Computed values

Compound  Symmetry  System  Theory  Remark  Result
4H-SiC  -  Mg substituting for Si neighboring interstitial H, 4H polytype, charge -1, on the Si site with 4 C at 1.88 to 1.89 Å, atom: C with 1 H at 1.09 Å, 3 Si at 1.87 to 1.88 Å and 1 Mg at 2.55 Å, 1.1 Å from the defect  PBEsol ΔSCF on r2SCAN geometries  such values missed their lab check; it made C-H's shift too negative  core-level C 1s binding-energy shift (relative to the same site in the perfect crystal) -0.01 eV; core-level C 1s binding-energy shift (relative to the mean over C's sites in the perfect crystal) 0.02 eV
amorphous Ga-Zn mixed oxide with a molar Ga-to-Zn ratio of 1:5  -  Ga atom (bonded to 4 O at 1.83 to 1.90 Å) (the higher in coupling of 2 such), no defects, quench #2  HSE06 on r2SCAN geometries  such values missed their lab check; a learned potential made the glass  quadrupole coupling C_Q of ⁷¹Ga 11.0 MHz
bare TiN(100) surface  -  Cl atom (bonded to Mo) of intact adsorbed MoCl5, adsorption density 0.86 nm⁻²  r2SCAN on r2SCAN+rVV10 geometries  may be in another magnetic state; a charge-transfer final state, so the main line may lie higher  Bader charge of Cl (with the core hole, counting its charge) 0.02 e; adsorbate's gain of Bader electrons with the core hole (which overstates the charge transfer) 0.77
gas-phase reaction RhCp(CO)(py) → RhCp(CO) + pyridine  -  py: pyridine  PBE0-D3(BJ)  not checked against measurements; a ground state's spin is unsure  bond dissociation enthalpy at 298 K 148.6 kJ/mol; reaction entropy at 298 K and 1 bar 170 J/(mol K)
Σ75 (7-51)[11-2] symmetric tilt grain boundary in rock-salt TiC  -  -  r2SCAN + Landauer transport  this method missed its lab check on pure metals' clean boundaries  specific resistance 6.63 fΩ m²; mean electron reflection probability 68.0 %; Landauer conductance per area 0.1026 ×10¹⁵ S/m²
In-Ga-Zn oxide (amorphous, 5:1:3 metal atomic ratio)  -  O atom (neighbours Ga at 1.81 Å (which has 4 O), Zn at 1.92 Å (4 O), In at 2.11 Å (5 O); 2.8 Å from the defect) at an O vacancy (charge 0; the missing O was bonded to 2 In, 1 Ga and 1 Zn; nearest metals Ga at 1.8 Å, In at 2.1 Å, In at 2.1 Å, Zn at 2.5 Å and Ga at 3.5 Å), broadening width 1 eV, energies corrected to reproduce the experimental peak in ZnO  r2SCAN with half a core hole  not checked against measurements; a learned potential made the glass  peak cross-section of the O K-edge absorption (1st of 3 peaks) 0.61 Mb; peak cross-section of the O K-edge absorption (2nd of 3 peaks) 1.23 Mb; peak cross-section of the O K-edge absorption (3rd of 3 peaks) 0.59 Mb
cubic BAs  F$\bar{4}$3m  V_As at the (111) CTB (coherent twin boundary), rotation-type twin, net charge +1, vs. the equivalent bulk site on whichever side of the polar fault is lower in energy  PBEsol on rescaled r2SCAN geometries (VASP)  not checked against measurements; uncertain by about 0.005 eV from the potential step across the fault  site energy (1.1 Å from the fault's middle towards the cation face, in hexagonal stacking) 0.091 eV; site energy (1.7 Å from the fault's middle towards the anion face, in cubic stacking) 0.023 eV; site energy (4.5 Å from the fault's middle towards the anion face, in cubic stacking) 0.006 eV
V_N near the Si$_4$O$_5$N$_2$/Si(001) interface  -  1.0 Å from interface 2 in a-Si$_4$O$_5$N$_2$, coordinated by 3 Si  r2SCAN  one site in one model; the defect moves or rebonds away from this site; the same calculation in HSE06 missed its lab check  transition level above valence band of Si (+1/0) 0.21 eV
cubic Rh  Fm$\bar{3}$m  N atoms randomly occupying interstitial sites, concentration of 5.8 per 100 host sites, no thermal vibrations, isotropic average  r2SCAN + Kubo-Greenwood on PBEsol geometries  not checked against measurements  residual resistivity 12.2 μΩ cm; residual resistivity per defect concentration 2.1 μΩ cm per % of sites
adsorbate-free W(110)  -  surface W atom (bonded to 10 W, and to C of the adsorbate; level with the adsorbate-free surface's top heavy atom) beside the adsorbed product of the step SiMe3* → SiMe2* + Me* (earlier: SiMe3(NMe2) dissociates at its bond to NMe2), adsorption density 0.88 nm⁻²  r2SCAN on r2SCAN+rVV10 geometries  the product may have lower forms  Bader charge of W (ground state) 0.20 e; Bader charge of W (with the core hole, counting its charge) -0.39 e
hexagonal LiPd  P$\bar{6}$m2  crystal structure from r2SCAN  r2SCAN + SOC  -  product ρλ of resistivity and mean free path (constant mean free path, along a) 8.99 ×10⁻¹⁶ Ω m²; product ρλ of resistivity and mean free path (constant mean free path, along c) 35.0 ×10⁻¹⁶ Ω m²; product ρλ of resistivity and mean free path (constant mean free path, from the conductivity's mean over directions) 12.0 ×10⁻¹⁶ Ω m²
an isolated pair of neutral He and Ga atoms  -  lowest electronic state found, relative to the separate atoms  scalar-relativistic r2SCAN  not checked against measurements  interaction energy (1.3 Å apart) 3.885 eV; interaction energy (1.4 Å apart) 2.728 eV; interaction energy (1.5 Å apart) 1.950 eV; interaction energy (1.6 Å apart) 1.413 eV; interaction energy (1.8 Å apart) 0.759 eV; interaction energy (2 Å apart) 0.413 eV
hexagonal LaPt$_5$  P6/mmm  crystal structure from r2SCAN  r2SCAN + SOC  -  ballistic conductance per area (across the (0001) plane) 0.750 ×10¹⁵ S/m²; ballistic conductance per area (across the (10-10) plane) 0.444 ×10¹⁵ S/m²; ballistic conductance per area (across the (11-20) plane) 0.446 ×10¹⁵ S/m²; ballistic conductance per area (across the (10-11) plane) 0.659 ×10¹⁵ S/m²
CCHCHCO/Ni(111)  -  -  rev-vdW-DF2  this method missed its lab check  formation energy (against CH4(g), H2O(g) and H2(g)) 5.01 eV
bare CoSi2(111), ending in a Si-Co-Si trilayer  -  C atom (in C8H21N2Si; bonded to 3 C and N; C-C 1.52 to 1.53 Å, C-N 1.52 Å) of reacted SiH2(NHtBu)2 (split into C8H21N2Si (on Co and Si) and H (on Co and Si)), coverage 0.91 per nm²  r2SCAN+rVV10  other products may be lower  height above the adsorbate-free surface's top heavy atom 3.2 Å
the aqueous cleavage of the Ti-O bond of Ti(OH)2F-OTi(OH)3 (a cluster model of TiO2) by HF with H3O⁺  -  3 further explicit waters, etchant at 1 mol/L, its parts already together, a path on which the metal first binds the new group  B3LYP-D4/C-PCM  this method missed its lab check; the metal has fewer neighbors than in many solids, so may react far more easily than its film; the metal may hold too few waters; ωB97M-V's barriers on metals are below measured ones; forms with a further bridge, which can be much lower, were left out  Gibbs energy rise at 25 °C (between the two points that set ωB97M-V's barrier) 51.6 kJ/mol